Computed values

Q: What does r²SCAN give for rhombohedral SrPd2Pt [R-3m]?
A: The field gradient's asymmetry (Pd) is 0.11.

Task: estimate the r2SCAN+rVV10 result for monoclinic GeIrSe4 [C2/m].
Answer: quadrupole coupling size (Ir) 171 MHz and highest NQR line (Ir) 85.9 MHz

Task: estimate the r²SCAN result for tetragonal YIrPdSi2 [I-4m2].
Answer: field gradient Vzz (Si) -1.16 ×10²¹ V/m² and field gradient's asymmetry (Si) 0.19

Task: estimate the r²SCAN result for the 197Au Mössbauer spectrum of tetragonal ScZrAu2 [P4/mmm].
Answer: quadrupole splitting (Au) -1.00 mm/s, field gradient Vzz (Au) -9.40 ×10²¹ V/m² and field gradient's asymmetry (Au) 0.00

Task: estimate the r²SCAN result for tetragonal SrAuGa6 [P4/mmm].
Answer: quadrupole coupling size (Au) 111 MHz and highest NQR line (Au) 55.6 MHz

Task: estimate the r2SCAN+rVV10 with HSE06 band edges result for substitutional Nb on the Mo site in 3R-molybdenum(IV) sulfide [R3m] (in the growth limit that most favours this defect).
Answer: formation energy with Fermi level in mid gap -0.51 eV

Q: What does r2SCAN+SOC give for V4Co5 [I4/mmm]?
A: The orbital moments (spins along c, V) is 0.002 μB.

Q: What does r²SCAN give for rhombohedral SrMg2Au2Zn2 [R-3m]?
A: The field gradient Vzz (Au) is 24.0 ×10²¹ V/m², the field gradient's asymmetry (Au) is 0.00, the quadrupole coupling size (Au) is 317 MHz and the highest NQR line (Au) is 159 MHz.

Task: estimate the r²SCAN result for amorphous Fe0.78B0.1P0.12 (remark: a learned potential made the glass).
Answer: Young's modulus 148.963 GPa

Task: estimate the r2SCAN+SOC result for hexagonal V5Ge3C [P63/mcm].
Answer: magnetic anisotropy constant 0.031 MJ/m³ and magnetic anisotropy energy 0.011 meV per magnetic atom

Task: estimate the r²SCAN result for Ti3MnIr2 [P4/mmm].
Answer: field gradient Vzz (Ir) -6.96 ×10²¹ V/m² and field gradient's asymmetry (Ir) 0.00

Task: estimate the r²SCAN result for rhombohedral SrMgAu2 [R-3m].
Answer: field gradient Vzz (Au) 18.3 ×10²¹ V/m², field gradient's asymmetry (Au) 0.00, quadrupole coupling size (Au) 241 MHz and highest NQR line (Au) 121 MHz

Task: estimate the r²SCAN result for orthorhombic Y6AlSi2 [Immm].
Answer: universal anisotropy index 0.17

Q: What does r²SCAN give for the 193Ir Mössbauer spectrum of monoclinic Li3IrF7 [Cm]?
A: The quadrupole splitting (Ir) is -6.86 mm/s, the field gradient Vzz (Ir) is -44.3 ×10²¹ V/m² and the field gradient's asymmetry (Ir) is 0.18.

Q: What does HSE06+SOC give for electrons in tetragonal Cu2MoTe4 [I-42m]?
A: The highest power factor over relaxation time (with a coefficient of at least 100 microvolt per K, 300 K) is 10 ×10¹⁰ W/(m K² s).

Q: What does HSE06+SOC give for orthorhombic stannous tungstate [Pnna]?
A: The undoped carriers of each sign (900 K) is 1.6e+15 per cm³.